{"compound": "bare rutile SnO2(110)", "system": "reaction Sn* + NbF5(g) → [1 Nb in Sn's place, with 1 F adsorbed]* + SnF4(g) at a top Sn atom (originally bonded to 5 O), 1.29 nm² cell", "method": "rev-vdW-DF2//r2SCAN+rVV10", "remark": "not checked against measurements; sensitive to the slab's thickness", "reaction energy of the conversion [eV]": 0.74}
{"compound": "a 4-atom Mo cluster on α-cristobalite SiO2(101) with 4.9 NH2 per nm²", "system": "lowest flat-lying form", "method": "r2SCAN+rVV10", "remark": "may include a change of the surface itself; the surface is metastable, as it has a lower form", "shortest Mo-Mo distance within the cluster [Å]": 2.23, "shortest distance to a surface N atom [Å]": 2.29, "net Bader charge on the cluster [e]": 0.11, "net Hirshfeld spin moment on the cluster [μB]": 0.0, "adhesion energy against the free cluster frozen in this shape (positive if bound) [eV]": 2.40}
{"compound": "otherwise H-passivated Si(001)-(2 × 1) surface", "system": "reaction F* + H* → HF(g) (recombinative desorption) at the two atoms of one dimer (Si-F and Ge-H), 2.36 nm² supercell", "method": "transition-state theory on rev-vdW-DF2//r2SCAN+rVV10", "remark": "r2SCAN+rVV10 missed its lab check on barriers; the products lie above the transition state", "log10 of the rate constant of crossing the barrier in s⁻¹ (400 °C)": -3.8, "log10 of the rate constant of crossing the barrier in s⁻¹ (600 °C)": 0.1, "log10 of the rate constant of crossing the barrier in s⁻¹ (800 °C)": 2.6, "log10 of the rate constant of crossing the barrier in s⁻¹ (1000 °C)": 4.3}
{"compound": "gaseous B(vinyl)2", "system": "name: divinylboron", "method": "B2GP-PLYP-D3(BJ)//ωB97X-D3(BJ)", "remark": "not checked against measurements; spin-contaminated", "vertical ionization energy [eV]": 6.20, "adiabatic ionization energy [eV]": 6.13, "vertical electron affinity [eV]": 0.24, "adiabatic electron affinity [eV]": 0.52}